{"formula": "LaTiSb2", "sg": "P4/nmm", "case": "(101) surface, 11.9 Å film", "xc": "OFR2", "work function [eV]": 3.99}
{"formula": "MgZr₃N₄ (magnesium zirconium nitride)", "sg": "I4/mmm", "case": "(1 0 0) slab, 11.3 Å film", "xc": "r2SCAN+D3(BJ)", "work function [eV]": 2.06}
{"formula": "YPdBi₂ intermetallic", "sg": "P4/nmm", "case": "(1 0 1) slab, 8.2 Å film", "xc": "PBEsol", "work function [eV]": 4.23}
{"formula": "Pt7Ag2", "sg": "P-31m", "case": "(0001) surface, 13.8 Å film", "xc": "HSE06", "work function [eV]": 5.79}